Computed values

According to r2SCAN meta-GGA, IrV3O9 in P-31c has a computed bandgap energy of 1.30 eV.
At the r2SCAN meta-GGA level, Cr5CoSi2 in P-4m2 shows a total magnetic moment per atom of 0.00 μB/atom.